DFT results

TmPt3 (space group Pm-3m); r²SCAN; EFG Vzz (Tm): 0.00 ×10²¹ V/m²
La2Pt3AuSi4 (space group P-4m2); r²SCAN; product of resistivity and electron mean free path along the least favourable axis: 25.1 ×10⁻¹⁶ Ω m²
ScW3B4 (space group Pmm2); r²SCAN; interband ε2 averaged over 800–2500 nm: 33
YSe2 (space group P4/nmm); r²SCAN; Y 4d PDOS per atom integrated over occupied states: 1.8; Se 4p PDOS per atom integrated over occupied states: 4.5; centroid of the occupied Se 4p PDOS (EF = 0): -3.47 eV
La2Cu2AsO2Te (space group P4mm); r²SCAN; g(EF): 0.22 per eV per atom
RbSiS3 (space group P-1); HSE06; theoretical Eg^dir: 3.59 eV; bandgap calculated with spin–orbit coupling (SOC): 3.27 eV
BaAuGe3 (space group I4mm); r²SCAN; Ba 5p PDOS per atom integrated over occupied states: 6.0; centroid of the occupied Ba 5p PDOS (EF = 0): -13.81 eV; Au 5d PDOS per atom integrated over occupied states: 9.6; centroid of the occupied Au 5d PDOS (EF = 0): -5.33 eV; Ge 4s PDOS per atom integrated over occupied states: 1.6; centroid of the occupied Ge 4s PDOS (EF = 0): -8.34 eV
Ba3Au2Zn4 (space group C2/m); r²SCAN; mean atoms-in-molecules (AIM) basin volume for Ba: 28.7 Å3; mean atoms-in-molecules (AIM) basin volume for Au: 33.6 Å3; mean atoms-in-molecules (AIM) basin volume for Zn: 24.6 Å3
La4Cd2TlIn (space group R-3m); r²SCAN; In 5p PDOS per atom integrated over occupied states: 2.3; centroid of the occupied In 5p PDOS (EF = 0): -1.30 eV
KPaV2O8 (space group P-3m1); r²SCAN; K/μ: 1.79; longitudinal sound velocity vL: 3.70 km/s; S-wave velocity VS: 2.09 km/s; average elastic wave velocity vm: 2.33 km/s; Debye temperature: 264 K; glass limit of κ_lat: 0.64 W m⁻¹ K⁻¹
Aurivillius-phase SrBi4Ti4O15 (space group Cmc2_1); r²SCAN; density of states effective mass for electrons: 2.7 m0; conduction band effective density of states Nc at 300 K: 1.1e+20 per cm³; spacing of the two lowest CBs: 0.00 eV; effective mass (holes): 7.8 m0; hole DOS mass mdh: 8.0 m0; effective density of states in the valence band at 300 K: 5.6e+20 per cm³
LiBaPt2Sn2 (space group P-3m1); r²SCAN; g(EF): 0.52 per eV per atom
Y6CoS4 (space group Cmcm); r²SCAN; mean atoms-in-molecules (AIM) basin volume for Y: 17.6 Å3; mean atoms-in-molecules (AIM) basin volume for Co: 36.6 Å3; mean atoms-in-molecules (AIM) basin volume for S: 26.7 Å3
BiFe2InO6 (space group R3); r2SCAN+U shifted to the HSE06 gap; index of refraction at 589 nm for light polarized perpendicular to the c-axis: 2.57; refractive index n in the crystallographic c direction at λ = 589 nm: 2.44
V3O5F (space group P2/m); r2SCAN+U shifted to the HSE06 gap; n (λ = 589 nm, E at 44° to c): 2.56; refractive index at 589 nm in a direction 41° from the a axis: 2.85; refractive index at 589 nm for light polarized along b: 3.13
Y2O2(O2) (space group C2/m); r²SCAN; dE_g/dP: -15.2 meV/GPa; theoretical band gap volume deformation potential: 2.19 eV; bulk modulus −V(∂P/∂V): 145 GPa
Ni2SbTe2 (space group P6_3/mmc), 121Sb Mössbauer effect; r2SCAN+rVV10; Sb isomer shift relative to InSb: -0.05 mm/s; signed quadrupole coupling constant (QCC) of Sb: -7.70 mm/s; EFG Vzz (Sb): 17.6 ×10²¹ V/m²; electric field gradient asymmetry η at the antimony nucleus: 0.00
davanite (K2TiSi6O15); r²SCAN; elastic constant C44: 42.8 GPa; elastic constant C55: 28.2 GPa; elastic constant C66: 69.3 GPa; elastic constant C14: 8.5 GPa; elastic constant C15: -1.2 GPa; elastic constant C16: -18.5 GPa
SrLa(AsO4)2 (space group I-4); r²SCAN; shortest As–O distance: 1.69 Å; shortest La–O distance: 2.52 Å; shortest Sr–O distance: 2.57 Å
Mn3FeNb8O24 (space group P2); HSE06; maximum absolute site-projected moment within Mn spheres: 4.23 μB; maximum absolute site-projected moment within Fe spheres: 3.50 μB
PdPt6Cu5 (space group P2/m); r²SCAN; mean Bader effective charge QB of Pd: 0.08 e; mean Bader effective charge QB of Pt: -0.36 e; mean Bader effective charge QB of Cu: 0.42 e
Ca3Ag4In4 (space group Immm); r²SCAN; V/N: 24.4 Å3/atom
RbReCl6 (space group C2/c); r2SCAN+rVV10; formation energy: -1.29 eV per atom
five-layered modulated Ni2MnGa martensite (space group C2/m); r²SCAN; mean atoms-in-molecules (AIM) basin volume for Ni: 12.5 Å3; mean atoms-in-molecules (AIM) basin volume for Mn: 10.6 Å3; mean atoms-in-molecules (AIM) basin volume for Ga: 12.3 Å3